Compound & Case & Functional & Remark & Base-10 logarithm of the per-site rate (s⁻¹, per free site) of barrier crossing from the gas at 1 Torr and 100 °C & Base-10 logarithm of the per-site rate (s⁻¹, per free site) of barrier crossing from the gas at 1 Torr and 200 °C & Base-10 logarithm of the per-site rate (s⁻¹, per free site) of barrier crossing from the gas at 1 Torr and 300 °C & Base-10 logarithm of the per-site rate (s⁻¹, per free site) of barrier crossing from the gas at 1 Torr and 400 °C \\
\hline
bare Si(100), with buckled dimers (p(2×2)) & reaction SiMe3Cl → SiMe3* + Cl* (dissociative adsorption), 1.18 nm² cell & transition-state theory on RPBE//r2SCAN+rVV10 & r2SCAN+rVV10 missed its lab check on barriers & -7.2 & -5.7 & -4.6 & -3.9 \\